DFT results

| Crystal | System | Theory | Remark | Result |
|---|---|---|---|---|
| a-SiO2 with a surface OH coverage of 4.1 per nm² | reaction O-[C3H9Si]* + Hf(MeCp)2Me2 → O-Hf(MeCp)2Me* + [C3H9Si]Me (Hf(MeCp)2Me2 = dimethylbis(methylcyclopentadienyl)hafnium) at a full inhibitor layer of (dimethylamino)trimethylsilane (bound by SiMe3(NMe2) + H* → SiC3H9* + C2H7N; 2.8 per nm²), in-plane cell area 1.45 nm² | r²SCAN+rVV10 | not checked against measurements; a higher saddle may lie on the way; one patch of a glass that a learned potential made; the slab has a lower form | apparent activation energy relative to the separated reactants 2.51 eV; activation barrier from the adsorbed state 3.15 eV |
| Ru(dmbd)(CO)3 adsorbed on Ru(0001) precovered with 3.8 NH per nm² | 1.59 nm² cell, dmbd: 2,3-dimethylbutadiene | r²SCAN+rVV10//rev-vdW-DF2 | the same calculation in rev-vdW-DF2 missed its lab check on clean surfaces; a ligand is bound by another atom than usual; an adsorbed state may be short-lived | change in adsorbate binding energy from the clean surface (positive = weakened, negative = strengthened) 0.66 eV |
| amorphous InGaZnO4 surface at a coverage of 6.9 OH per nm² | Si atom (bonded to 2 H and 2 Cl, and to O of the surface) of intact adsorbed SiH2Cl2, at a coverage of 0.86/nm² | r²SCAN ΔSCF on r²SCAN+rVV10 geometries | its lab check passed, but had no case like this; one small patch, and a learned potential made the glass; the surface is metastable, as it has a lower form; at best metastable, as a reacted form is lower | EB(Si 2p3/2) (adsorbate-free surface E_vac = 0, calibrated to one experimental line) 107.10 eV |
| pristine (-111) facet of m-HfO2 | F atom (bonded to S, and to Hf of the surface) of intact adsorbed SF6, at a coverage of 0.76/nm² | r²SCAN+rVV10 | - | internuclear distance of the fluorine-sulfur bond 1.60 angstrom; r(F_ads–Hf_surf) 2.63 angstrom; Δz above the uppermost heavy atom of the adsorbate-free surface 1.4 angstrom |
| single Mo adatom on Rh(111) covered by one pseudomorphic Ru layer | - | r²SCAN+rVV10 | this method missed its lab check on metal adatoms; the slab's magnetism may be an artefact; the added element's arrangement is assumed | atomic adsorption energy with respect to the isolated atom (negative means binding) -5.468 eV |
| gas-phase reaction SiH2Cl2 → SiHCl + HCl | - | transition-state theory on ωB97M(2)//PBE0-D3(BJ) with Lindemann falloff | the same calculation in ωB97M-V missed its lab check on main-group rates | log10(k/s⁻¹) at 300 °C and 100 Pa N2 -14.0 |
| elemental silicon-I | Ta_Si defect, charge -1, spin 1, about Td symmetry, nucleus: Ta with 4 Si at 2.49 Å, part of the defect and with the most spin | PBEsol on HSE06 geometries | transition-metal guests' couplings missed their lab check; the orbital term is left out, and may be large; the isotropic part lacks core polarization | axial component b of the ¹⁸¹Ta hyperfine tensor (A∥ = A_iso + 2b) 0.00 MHz |
| unsupported (011) nanosheet comprising 8 cationic layers of orthorhombic Pca21-ZrO2 | polar axis along c, under -1.5% biaxial strain, clean surfaces labeled by the as-cut polarization | r²SCAN+rVV10 | not checked against measurements; the film left that phase as it relaxed, and what it became depends on the search | ECN of cation layer 7 from the P+ surface 6.6; ECN of cation layer 8 from the P+ surface 5.7 |
| gas-phase dissociation MoCl5(OMe2) → MoCl5 + Me2O | - | PBE0-D3(BJ)//ωB97X-D3(BJ) | not checked against measurements | BDE at 0 K 0.60 eV |
| SiH(CH3)3 + HCOOH → Si(CH3)3(OCHO) + H2 (gas-phase protonolysis) | - | ωB97M-V//ωB97X-D3(BJ) | - | ΔH of reaction at 298 K -99.2 kJ/mol; ΔG of reaction at 100 °C and 1 bar -84.1 kJ/mol; ΔG of reaction at 200 °C and 1 bar -80.2 kJ/mol; ΔG of reaction at 300 °C and 1 bar -76.6 kJ/mol; ΔG of reaction at 400 °C and 1 bar -73.3 kJ/mol |
| the gas-phase dissociation AlHMeCl → AlHMe + Cl | - | r²SCAN-D4//ωB97X-D3(BJ) | not checked against measurements | BDE at 0 K 5.13 eV |
| gas-phase reaction Ti(NHtBu)(OMe)3 → Ti(OMe)3 + NHtBu | - | ωB97M-V//PBE0-D3(BJ) | not checked against measurements | BDE at 298 K 307.4 kJ/mol; ΔGr at 298 K and 1 bar 240 kJ/mol; ΔGr at 500 K and 1 bar 192 kJ/mol; ΔGr at 700 K and 1 bar 145 kJ/mol |
| gas-phase dissociative electron attachment e⁻ + Me2CO → CH3CO + CH3⁻ | parent molecule: acetone | CCSD(T)//ωB97X-D3(BJ) | not checked against measurements | thermochemical reaction threshold ΔE(0 K) 3.51 eV |
| perovskite modification of CaTiO3 | pseudomorphic (001) layer, equibiaxial strain +1%, crystal symmetry P1, pseudocubic axis convention a ≤ b | PBEsol | the same calculation in r2SCAN+rVV10 missed its lab check; functionals disagree on how polar it is; the cell is polar, so this may be a frozen ferroelectric's response; r2SCAN+rVV10 missed a lab check of how strain shifts anatase's soft mode | wavenumber of the soft transverse optical phonon polarised along a 80 1/cm; soft phonon frequency for polarization along b 80 1/cm; wavenumber of the soft transverse optical phonon polarised along c 115 1/cm; soft-mode fraction of the ionic dielectric constant along a 0.52; soft-mode fraction of the ionic dielectric constant along b 0.64; soft-mode share of the c-axis lattice permittivity 0.31 |
| amorphous indium gallium zinc oxide with an atomic ratio of In:Ga:Zn = 1:1:4 | O atom (bonded to 1 In, 1 Ga and 2 Zn at 1.84 to 2.35 Å), defect-free, melt-quenched sample 4 | r²SCAN with semicore states | such values missed their lab check; a learned potential made the glass; the sign means little, as η is near 1 | NQCC C_Q for ¹⁷O -2.16 MHz |
| SiCHCH2/Cu(111) | - | rev-vdW-DF2 | - | sum of net atomic Bader charges over the adsorbate 0.34 e; Δφ on adsorption at 0.9 nm² per adsorbate -0.62 eV; ω_max of the adsorbate (harmonic) 3106 1/cm |
| wurtzite GaN with Ca on 4.17% of the cation sites and Zr on 4.17% of the cation sites | stress-free, one quasi-random Ga44Ca2Zr2N48 cell | r²SCAN+rVV10 | - | N effective coordination number 3.9; average bond length of N 1.957 angstrom |
| dissociation of adsorbed CCN into adsorbed CN and adsorbed atomic carbon on the Si-terminated (111) surface of C54 TiSi2 | - | RPBE//rev-vdW-DF2 | the surface itself rearranges | transition-state energy relative to the adsorbed reactant 0.96 eV |
| CCHCHCHC(C)CC* fragmentation step giving CCHCHCHCC* + C2* on an Mo(321) slab | - | r²SCAN+rVV10//rev-vdW-DF2 | not checked against measurements | ΔE of reaction with adsorbates at infinite separation -0.86 eV |
| gaseous SiMe(OEt) | name: ethoxo(methyl)silicon | binary-encounter-Bethe (BEB) theory on Hartree-Fock orbitals with an ωB97M-V threshold | not checked against measurements | total EI cross section (10 eV) 0.468 Å²; total EI cross section (12 eV) 0.986 Å²; total EI cross section (15 eV) 2.04 Å²; total EI cross section (20 eV) 4.87 Å²; total EI cross section (30 eV) 9.01 Å²; total EI cross section (50 eV) 12.4 Å² |
| ligand-exchange equilibrium [Si(OH)4] + C2H4O2 ⇌ [Si(C2H3O2)(OH)3] + H2O in water | ligand, in any protonation state: acetate | ωB97M-V/C-PCM//B3LYP-D4 with no outer waters | not checked against measurements, and ωB97M-V/SMD's mean absolute error on binding constants is 8.1 log units | decimal logarithm of the equilibrium constant K at 25 °C -3.4 |
| gas-phase ion-pair formation e⁻ + CaMe2 → CaMe⁺ + CH3⁻ + e⁻ | - | PBE0-D3(BJ)//ωB97X-D3(BJ) | not checked against measurements | thermochemical reaction threshold ΔE(0 K) 7.57 eV |
| gaseous AsFBr2 | name: dibromofluoroarsine | binary-encounter-Bethe (BEB) theory on Hartree-Fock orbitals with an ωB97M-V threshold | not checked against measurements | Maxwell-averaged electron ionisation rate coefficient ⟨σv⟩ at Te = 2 eV 2.6e-16 m³/s; Maxwell-averaged electron ionisation rate coefficient ⟨σv⟩ at Te = 3 eV 2.4e-15 m³/s; Maxwell-averaged electron ionisation rate coefficient ⟨σv⟩ at Te = 5 eV 1.6e-14 m³/s; Maxwell-averaged electron ionisation rate coefficient ⟨σv⟩ at Te = 10 eV 8.4e-14 m³/s |
| In-Zn-O in the amorphous phase (In:Zn at. ratio 1:5) | H atom (neighbours Zn at 1.70 Å (which has 3 O), In at 1.98 Å (4 O); nearest O at 2.54 and 2.55 Å) at an O vacancy holding one H (charge +1; as H on metal; the missing O was bonded to 1 In and 4 Zn; nearest metals Zn at 1.8 Å, Zn at 2.2 Å, In at 2.2 Å, Zn at 2.6 Å and Zn at 2.7 Å) | LAK on r²SCAN geometries | such values missed their lab check, which had only other elements; a learned potential made the glass | C_Q(²H) 0.061 MHz; asymmetry ηQ of the quadrupole coupling tensor 0.13 |